Calculated properties

Calculations on orthorhombic Pt2InAs (Pmn21) with LDA yield an a-axis lattice constant of 3.696 Å, a lattice constant b of 6.235 Å, a cell parameter along the c axis of 6.060 Å, a ρ_calc of 13.79 g/cm^3 and an average nearest-neighbour interatomic distance of 2.558 Å.
With PBE, we obtain for orthorhombic In2GaAl4P7 (Imm2) (-1% biaxial strain in the (001) plane) an atomic volume of 22.1 A^3/atom.
With vdW-DF-cx, we obtain for orthorhombic BST50 (Pmm2) an atomic volume of 12.3 A^3/atom.
With PBE, we obtain for tetragonal KScTi2O6 (P4/mmm) a directionally averaged hole effective mass (harmonic mean) of 1.455 m0.